Simulation summary

compound; space group; system; functional; remark; result
ZrHfN2O; #107; (100) facet, 6.0-Å-thick slab; DFT-LDA; doubtful: it includes the strain energy of another functional's geometry; surface energy γ 1.38 J/m2
AuTi4C2Sb; #187; (11-20) facet, 7.8-Å-thick slab; GGA-PBEsol; -; surface energy γ 1.99 J/m2
Au6CaGe2; #123; neutral calcium self-interstitial, cell size N_atoms = 36; N12; -; mean density of states in a window of roughly ±0.4 eV centred on EF 0.314 states/eV per atom
Fe3Al2B2; Cmmm; (100) surface, 4.3 Å film; GGA-PBEsol; -; "avg. NN distance rNN 2.082 Å; z_max − z_min of the slab's atomic positions 2.976 Å; smallest interatomic separation 1.741 Å"
Sr2AsI; -; (11-20) surface slab, film thickness ~9 Å, plane indexed on the ordered lattice, P replacing the outermost As atoms; r2SCAN meta-GGA; -; ionisation energy 3.48 eV
rock-salt YbP; -; neutral hydrogen interstitial defect, 32-site supercell, μ_P at the P-rich limit; PET-OMat-S (machine-learned potential); -; formation enthalpy 0.57 eV
ordered Sc0.5Al0.5N; #129; (100) facet, 12.3-Å-thick slab; r2SCAN meta-GGA; -; surface energy γ 2.60 J/m2
ThAsS; P4/nmm; -; r2SCAN meta-GGA; -; E_form -1.78 eV per atom
Sn6PdPt2; #164; (10-10) facet, 3.9-Å-thick slab; GGA-PBEsol; -; WF 4.56 eV
Ga3NiSr; #107; -; PBEsol+DMFT; -; "highest long-lived on-site d-electron moment in the paramagnetic (PM) phase 0.051 Bohr magnetons; largest instantaneous d-shell magnetic moment 0.966 Bohr magnetons"
Ni3AuCa2Ge4; #115; neutral gold-on-nickel antisite defect (5-fold site), pure-element reservoirs, 30-atom supercell; PET-OMat-S (machine-learned potential); -; formation enthalpy 0.38 eV
AlPtMg2; #194; (11-20) facet, 10.9-Å-thick slab; optPBE-vdW; doubtful: it includes the strain energy of another functional's geometry; surface energy γ 1.26 J/m2
AuNiMn6Ta4; #164; -; GGA-PBEsol; -; "isotropic aggregate VP 5.558 km s⁻¹; shear sound speed (polycrystalline) 2.922 km s⁻¹; Debye temperature from elastic wave velocities 412.1 K"
CuAuCo2N; #123; -; r2SCAN meta-GGA; -; "mean density of states in a window of roughly ±0.4 eV centred on EF 0.457 states/eV per atom; near-EF spin polarization -54.64 %; maximum site-projected spin moment 1.565 Bohr magnetons"
GaIn4BAs6; #1; germanium incorporated on the boron sublattice, 1 out of 4; r2SCAN meta-GGA; -; "lattice parameter a 4.144 Å; lattice constant b 8.219 Å; unit cell dimension c 9.347 Å; doped-site bond distance d_avg, averaged over the 4 nearest neighbours 2.615 Å; relative change in volume per atom 1.726 %"
AlZn2AgSc4; #166; neutral missing aluminum atom, pure-element reservoirs, 32-atom supercell; optB88-vdW; doubtful: it includes the strain energy of another functional's geometry; formation enthalpy 1.91 eV
ScSb5Se3Te6; #8; two-dimensional structure, 1-layer-thick film; r2SCAN+D3(BJ); -; E_form -0.38 eV per atom
CuBa2P2O8; -; (001) surface slab, ~13 Å thick, outermost O replaced by S; HSE06 hybrid DFT; -; maximum site-projected spin moment 0.764 Bohr magnetons
monoclinic NbAlO4; -; hafnium incorporated on the aluminum sublattice, 12.5% Hf-doped; HSE06 hybrid DFT; -; "computed width of the largest electronic gap close to EF 4.800 eV; computed highest occupied to lowest unoccupied eigenvalue gap 0.000 eV"
NiCaSi3; #107; (100) facet, 6.1-Å-thick slab; r2SCAN meta-GGA; -; surface energy γ 1.08 J/m2
RhClI2; C2/m; sheet, 1 layer; HSE06+D3; -; cleaving energy 0.15 J/m2
ordered AlP0.4As0.4Sb0.2; #160; (11-20) facet, 8.0-Å-thick slab; GGA-PBEsol; -; electron affinity χ 4.38 eV
Pd2P; Cmc21; (110) surface, 7.9 Å film; BEEF-vdW; doubtful: it includes the strain energy of another functional's geometry; surface energy γ 1.07 J/m2
MoCs2OF5; -; (100) surface slab, roughly 10 Å in thickness, a {110} face of the cubic parent, outermost fluorine substituted with bromine; SOGGA; -; net magnetic moment μ 0.11 μB/atom